DFT results

A Br-for-Se substitution (site 2 of 2) in niobium(IV) selenide (P6₃/mmc) (site fraction 1/32) was studied in rVV10 (remark: doubtful: the cells may differ in a second way, such as a distortion that only some of them made, so their differences needn't come from the stated change), where its near-Fermi-level density of states (DOS, window half-width ≈ 0.4 eV) equals 0.600 states/eV per atom.